| Formula | Case | Method | Remark | Result |
|---|---|---|---|---|
| CH3 adsorbed on Si-terminated PtSi(011) (axes b < a < c) carrying 17.7 preadsorbed Pt per nm² | slab cell with a surface area of 1.58 nm² | rev-vdW-DF2 | - | net Bader charge on the adsorbate -0.03 e; work function change on adsorption -0.16 eV; highest harmonic wavenumber of the adsorbate 3034 cm-1 |
| SiO2 on Si(110) | Si atom (bonded to 4 Si at 2.34 to 2.37 Å; 3.8 Å from the defect's centre; 6.5 Å into the Si from the other interface) at a Si vacancy (charge 0; 8.6 Å into the Si from the interface) in a stack | r2SCAN ΔSCF on HSE06 geometries | atoms' shifts narrowly missed their lab check; one small model of the interface; the frozen core made Si's shifts 12% too large in test molecules | core-level Si 2p binding-energy shift (relative to the same atom without the defect) -0.10 eV |
| OH/H-terminated Si(100)-(2×1) (one of each per dimer, all OH on the same side of the dimer row) | Si atom (in a molecule with no bond to the surface; bonded to O and 3 C) of intact adsorbed SiMe3(OEt), adsorbed at an areal density of 0.85/nm² | HSE06 ΔSCF on r2SCAN+rVV10 geometries | not checked against measurements; the surface is metastable, as it has a lower form | core-level Si 2p3/2 binding-energy shift (relative to Si bonded to O and 3 C in gaseous SiMe3(OEt)) 0.00 eV |
| the first intermediate in the aqueous oxidation of the Ga-P bond of Ga(OH)2(H2O)-PH2 (a cluster model of GaP) by H2O2 | 6 further explicit waters, etchant at 1 mol/L, multistep oxidation; at this point: with the bond whole and a new group other than water on the metal | ωB97M-V/SMD//B3LYP-D4 | - | Ga-P Wiberg bond order (bond to the leaving group) 0.96; intrinsic atomic orbital charge on the central Ga 1.09 e; intrinsic atomic orbital charge on the leaving P -0.21 e |